Q: What does PBEsol on HSE06 geometries give for P on Ge's site next to a vacancy of Si in zinc-blende SiGe [F-43m] (an ordered alloy, charge -1, spin 1, about C3v symmetry, nucleus: Ge with 4 Si at 2.40 to 2.42 Å, 4.12 Å from the atom with the most spin, mean of 6 alike) (remark: the ground state is unsure; the isotropic part lacks core polarization)?
A: The isotropic ⁷³Ge hyperfine constant is -3.59 MHz and the anisotropic ⁷³Ge hyperfine coupling constant b (A∥ = a + 2b) is -0.81 MHz.

Task: estimate the PBE0-D3(BJ)//ωB97X-D3(BJ) result for the gas-phase dissociative ionization e⁻ + GaHEt → GaEt⁺ + H + 2 e⁻ (remark: not checked against measurements).
Answer: thermochemical threshold at 0 K 8.92 eV